First-principles data

PbSi3C4 in P3m1 by GFN1-xTB (tight binding) -> lowest zone-center optical phonon frequency (negative if imaginary) 88.75 cm-1